Calculated properties

crystal  symmetry  system  method  result
CoNi4Al5  P3m1  at 4 GPa  DFT (PBEsol)  density of states within about 0.2 eV of the Fermi level 0.681 states/eV per atom; spin polarisation near the Fermi level -21.44 %; largest spin moment on one atom 1.058 μB
In2GaTe2S  P4mm  at 1 GPa  r2SCAN+D3(BJ)  density of states within about 0.2 eV of the Fermi level 0.360 states/eV per atom
NaCl-type CdTe  -  +1.5% biaxial strain in the (110) plane  hybrid DFT (HSE06)  density of states within about 0.2 eV of the Fermi level 0.315 states/eV per atom; mean Fermi velocity 5.184 10⁵ m/s; energy relative to the unstrained cell 2.625 meV/atom; mean in-plane stress, positive in tension 1.218 GPa
Au5In  R32  -  rMS-RPBEl  density of states within about 0.2 eV of the Fermi level 0.296 states/eV per atom